DFT results

r²SCAN+rVV10 run on WCl5 adsorbed on a free monolayer of WSe2, coverage 0.66 per nm², intact (remark: the gap nearly closes, so it's sensitive to the cell and method) finished: q_ads (Bader, net) = -0.06 e, vacuum-level change caused by the adsorbate = -0.05 eV, unsigned net spin moment of the adsorbate by Hirshfeld population analysis = 1.02 μB
rev-vdW-DF2 run on CH3CHCH3 adsorbed on Al/Cu-terminated η2-CuAl (001) (b < c < a axis convention) finished: total net Bader charge summed over the adsorbate atoms = -0.72 e, work function shift on adsorption at 1 adsorbate per 1.23 nm² = 0.00 eV, highest-frequency harmonic mode of the adsorbate = 2969 cm^-1
rev-vdW-DF2 run on AlH(CH3)2 adsorbed on the Al/Rh-terminated (110) surface of RhAl precovered with Al at 15.8 nm⁻², 1.01 nm² cell finished: total net Bader charge summed over the adsorbate atoms = -0.29 e, adsorption-induced work function shift Δφ = 0.16 eV, highest-frequency harmonic mode of the adsorbate = 2999 cm^-1
rev-vdW-DF2 run on CHCHCCO/Rh(100) adsorption system finished: total net Bader charge summed over the adsorbate atoms = -0.58 e, work function shift on adsorption at 1 adsorbate per 1.16 nm² = 0.03 eV, highest-frequency harmonic mode of the adsorbate = 2995 cm^-1
rev-vdW-DF2 run on OCCH2CO/Ir(100) adsorption system finished: total net Bader charge summed over the adsorbate atoms = -0.55 e, work function shift on adsorption at 1 adsorbate per 1.19 nm² = -0.47 eV, highest-frequency harmonic mode of the adsorbate = 2992 cm^-1
r²SCAN+rVV10 run on NO adsorbed on the clean In0.5Ga0.5As(110) surface, coverage 0.69 per nm², intact (remark: the alloy is an ordered stand-in; a bond of the surface opens) finished: q_ads (Bader, net) = -1.51 e, vacuum-level change caused by the adsorbate = 0.04 eV, unsigned net spin moment of the adsorbate by Hirshfeld population analysis = 0.41 μB
rev-vdW-DF2 run on CHOH on C2H5-precovered Ru(0001) (4.9 C2H5/nm²), 1.02 nm² cell (remark: the layer rearranges into a higher form than its reference, and a lower one may exist; an adsorbed state may be short-lived; the layer has a lower arrangement that the search missed; the search may have missed a lower arrangement of the layer) finished: total net Bader charge summed over the adsorbate atoms = -0.41 e, adsorption-induced work function shift Δφ = 0.25 eV, highest-frequency harmonic mode of the adsorbate = 3578 cm^-1
rev-vdW-DF2 run on W(C6H6)/W(110) adsorption system (remark: an adsorbate's ring lies on the surface, and has nearly left its metal) finished: total net Bader charge summed over the adsorbate atoms = -1.24 e
rev-vdW-DF2 run on SiHI2 adsorbed on Ru/Si-terminated CsCl-type RuSi(110) precovered with 16.5 Ru per nm², 0.97 nm² cell (remark: the program warned about an electronic state; an adsorbed state may be short-lived) finished: total net Bader charge summed over the adsorbate atoms = -0.04 e, adsorption-induced work function shift Δφ = -0.80 eV, highest-frequency harmonic mode of the adsorbate = 1957 cm^-1
rev-vdW-DF2 run on CH2CHC on Al-terminated Ni2Al3(10-11) finished: total net Bader charge summed over the adsorbate atoms = -2.41 e, work function shift on adsorption at 1 adsorbate per 1.21 nm² = -0.09 eV, highest-frequency harmonic mode of the adsorbate = 3036 cm^-1
r²SCAN+rVV10 run on adsorbed CHF3 on bare Ta(110), coverage 0.81 per nm², intact finished: q_ads (Bader, net) = -0.07 e, ΔWF on adsorption = -0.15 eV
rev-vdW-DF2 run on Mo((CH3)3CN)2(N(CH3)2)2 adsorbed on Si-terminated tetragonal MoSi2(112) precovered with 3.6 I per nm², 1.65 nm² cell finished: total net Bader charge summed over the adsorbate atoms = -0.41 e, adsorption-induced work function shift Δφ = -1.34 eV, highest-frequency harmonic mode of the adsorbate = 3079 cm^-1
r²SCAN+rVV10 run on GaEt3 adsorbed on hydroxylated monoclinic HfO2(001), with 7.6 bridging OH per nm², coverage 0.95 per nm², intact finished: q_ads (Bader, net) = -0.04 e, vacuum-level change caused by the adsorbate = 0.07 eV
r²SCAN+rVV10 run on adsorbed SiH2Cl2 on bare Cu(110), coverage 0.93 per nm², intact (remark: at best metastable, as a reacted form is lower in r2SCAN+rVV10) finished: q_ads (Bader, net) = -0.56 e, ΔWF on adsorption = 0.19 eV
rev-vdW-DF2 run on AlH(CH3)2 adsorbed on Al-terminated γ-TiAl(110) precovered with 10.2 CH3 per nm², 1.37 nm² cell (remark: the surface itself rearranges; an adsorbed state may be short-lived; it may split as it lands; the layer has a lower arrangement that the search missed; may include a further rebuilding of the surface) finished: total net Bader charge summed over the adsorbate atoms = -0.01 e, adsorption-induced work function shift Δφ = 0.30 eV, highest-frequency harmonic mode of the adsorbate = 3013 cm^-1
r²SCAN+rVV10 run on adsorbed TaCl5 on bare Ni(111), coverage 1.20 per nm², intact finished: q_ads (Bader, net) = -0.65 e, ΔWF on adsorption = 0.41 eV, unsigned net spin moment of the adsorbate by Hirshfeld population analysis = 0.15 μB